Simulation summary

compound & space group & method & result \\
\hline
Ca2MnRuO6 & P21/c & r2SCAN+U & ΔE$_f$ -2.37 eV/atom \\
EuRhSi & P4/nmm & r2SCAN & mean atomic volume 20.4 A^3/atom \\
Mn$_3$Ni$_3$SbAs$_2$ & P-62m, #189 & r2SCAN & mean atomic volume 14.7 A^3/atom \\
Mg$_2$ZrCd & R-3, #148 & r2SCAN+rVV10 & mean atomic volume 21.5 A^3/atom \\